DFT results

HSE06 gives a N–Ag defect pair (N_{O}–Ag_{Zn}) in wurtzite zinc oxide (space group P63mc, hexagonal) (charge +1, spin 1/2, about Cs symmetry, nucleus: Zn with 3 O at 1.94 to 1.96 Å, 3.09 Å from the atom with the most spin, mean of 2 alike) (remark: this charge is never the stable one; the ground state is unsure) a ⁶⁷Zn quadrupolar coupling constant C_Q of 29.7 MHz, an asymmetry parameter η of 0.21, a net unpaired spin inside the atomic Voronoi polyhedron of -0.091 electrons, a net s-electron spin within the atom's projector augmented-wave sphere of -0.014 electrons, a p contribution to the site's PAW-sphere spin magnetisation of -0.020 electrons and a d contribution to the site's PAW-sphere spin magnetisation of -0.003 electrons.